{"formula": "RbKCdO2", "sg": "I4mm", "xc": "DFT-PBEsol", "energy of formation [eV per atom]": -1.11}
{"formula": "TiIr2Al", "sg": "I4/mmm", "case": "Ag_{Ir} defect, 1 of 16 replaced", "xc": "r2SCAN+SOC", "density of states within about 0.4 eV of the Fermi level [states/eV per atom]": 0.345}
{"formula": "CoNi7Si2Ge2", "sg": "Pm", "case": "Ga_{Si} defect (next to 10 Ni), 1 of 4 replaced", "xc": "rev-vdW-DF2", "remark": "doubtful: it includes the strain energy of another functional's geometry", "substitution energy [eV]": 0.41}
{"formula": "Ga2SnTe", "sg": "I-42d", "xc": "PET-OMat-S (machine-learned potential)", "elastic constant C44 [GPa]": 24.38, "Poisson's ratio (Hill average)": 0.270}
{"formula": "TaNb7N4", "sg": "P3m1", "case": "Nb_{Ta}[0] defect, 48-atom simulation cell", "xc": "HISS", "density of states within about 0.4 eV of the Fermi level [states/eV per atom]": 0.336}
{"formula": "Y4BS3", "sg": "Cmmm", "xc": "DFT-PBEsol", "density of states within about 0.4 eV of the Fermi level [states/eV per atom]": 0.304, "shear modulus (Hill average) [GPa]": 62.97, "Young's modulus (Hill average) [GPa]": 154.7, "highest zone-centre vibration of the computed cell [cm⁻¹]": 450.4, "Poisson's ratio (Hill average)": 0.228, "longitudinal speed of sound in a polycrystal [km/s]": 6.117}
{"formula": "Fe2PdPt5", "sg": "I4/mmm", "xc": "DFT-PBEsol", "remark": "not the ground state", "energy of mixing from FePd3 and FePt3 in the Pm-3m structure [meV/atom]": -7.562, "highest zone-centre vibration of the computed cell [cm⁻¹]": 236.3}
{"formula": "CuZn3Ga", "sg": "Cmcm", "xc": "DFT (LDA)", "remark": "doubtful: it includes the strain energy of another functional's geometry", "energy of formation [eV per atom]": -0.02}